Computed values

HSE06 run on alpha-Al2O3 in R-3c, chlorine dopant on an oxygen site adjacent to a zirconium dopant on an aluminum site (Cl(O)–Zr(Al)), charge 0, spin 1, about C1 symmetry, nucleus: Al with 6 O at 1.82 to 2.00 Å, 3.72 Å from the atom with the most spin (remark: the ground state is unsure; the isotropic part lacks core polarization) finished: smallest-magnitude principal component of A(²⁷Al) = 10.0 MHz, aluminum-27 A-tensor principal value ranked second by magnitude = 10.2 MHz, principal ²⁷Al hyperfine coupling of largest magnitude = 11.8 MHz